We ran DFT (PBEsol) on the trigonal Ga$_{2}$BP$_{3}$(11$\bar{2}$0) surface (No. 156) (7.3 Å film) and found that its electron affinity χ is 4.52 eV.

When the monoclinic CrLa$_{2}$O$_{6}$(0 0 1) surface (No. 15) (12.0 Å film) is calculated with HISS+SOC, the electron affinity χ is 2.70 eV.

We ran HISS on the monoclinic PbFrSb(0 1 0) surface (No. 12) (9.2 Å film) and found that its electron affinity χ is 2.96 eV.

When the orthorhombic Si$_{2}$GeSn(0 1 0) surface (No. 42) (14.5 Å film, hydrogen-capped) is calculated with mTASK, the electron affinity χ is 2.97 eV.

When the orthorhombic HfSbTe(1 0 0) surface (No. 71) (3.8 Å film) is calculated with DFT (r2SCAN), the electron affinity χ is 4.01 eV.

When a nanosheet of MnS$_{2}$ is calculated with MS-B86bl, the electron affinity χ is 5.34 eV.

We ran DFT (PBEsol) on the hexagonal Al$_{3}$As$_{2}$Sb(10$\bar{1}$0) surface (No. 186) (7.1 Å film) and found that its electron affinity χ is 3.94 eV.

We ran HSE06+D3 on a nanosheet of tetragonal PH$_{4}$I (No. 129) (3 layers) and found that its electron affinity χ is 3.20 eV.